Calculated properties

According to r2SCAN+rVV10, the reaction Ta-N + HCl → Ta-Cl + H-N of one molecule with one Ta-N bond in Ta3N5 (amorphous) (at one 1.89 Å Ta–N bond chosen for a low-energy transition state, attacked Ta bonded to 5 N, leaving N bonded to 3 Ta at 93° and 172° to that bond, before the molecule arrives) (remark: a learned potential made the glass) has a net charge on the attacked Ta by Bader partitioning of 2.54 e and a Bader charge of the leaving nitrogen of -1.45 e.